DFT results

According to r2SCAN, the (100) antiperovskite Nd3SnN surface [Pm-3m, no. 221] has a NH3 adsorption energy ΔE_ads in the molecular state from r2SCAN of -0.73 eV. At the HSE06 level, Al1 As1 Ga2 Te3 [Cc, no. 9] shows a calculated smallest direct band-gap energy E_g,dir of 1.54 eV, a calculated band gap with SOC of 1.24 eV, a mass density of 5.09 g/cm3 and a decomposition energy (negative if stable) of 23 meV per atom. According to r2SCAN+U+rVV10, the (110) surface of La4PtO8 [C2/m] has an ionization energy of 3.6 eV. At the r2SCAN level, La1 O24 Sr7 Ti8 [Pm-3m, no. 221] (ISPIN = 1) shows a mean atomic volume of 12 Å³ per atom. According to r2SCAN, Hg1 In1 P1 Se1 [R3m, no. 160] has a net magnetization of 0.0 Bohr magnetons per atom. At the r2SCAN level, He1 Ni6 Si2 Ti4 [Cm, no. 8] (ISPIN = 1) shows a ΔH_f of -0.3 eV per atom. At the r2SCAN level, Ti3GeO [Cmcm] shows a mass density of 5.79 g/cm3, a decomposition energy (negative if stable) of 6 meV per atom, a cohesion energy of 5.70 eV per atom and a DOS at E_F of 0.46 per eV per atom. At the r2SCAN level, Ge3 Na1 Ni5 [Cmcm, no. 63] shows a ΔH_f of -0.2 eV per atom. At the r2SCAN+rVV10 level, the (010) S2 Se1 Zn3 surface [Cc, no. 9] shows an ionization energy of 6.2 eV. At the r2SCAN+rVV10 level, α-OsP4 shows a net magnetization of 0.0 Bohr magnetons per atom. At the r2SCAN level, the (121) Co1 Sc1 Zr2 surface [Pnma, no. 62] (ISPIN = 1) shows a work function φ of 3.2 eV. At the r2SCAN+rVV10 level, V_Ag^{0} in Ag2 S2 Se1 Sn1 [Cmc2_1, no. 36] shows a net moment change per monovacancy (ΔM_vac) of 0.00 μB. At the r2SCAN level, Se at infinite dilution in N8 Ta1 Ti7 [Fm-3m, no. 225] shows a ΔH_sol(Se on N site) of 2.56 eV, a heat of solution of selenium on the nitrogen sublattice at the solubility limit of 3.88 eV and a relaxation volume of Se on the N site of 14.6 Å^3. At the r2SCAN level, YRuO4 [Pc] shows a ΔH_f of -2.2 eV per atom. At the r2SCAN level, Ti32Ge4Si28O [P1] (no spin) shows a mass density of 4.53 g/cm3, a cohesion energy of 5.38 eV per atom and a DOS at E_F of 0.275 per eV per atom. According to r2SCAN, Cd5 Hg1 O6 [C2/m, no. 12] has a ΔH_f of -1.1 eV per atom.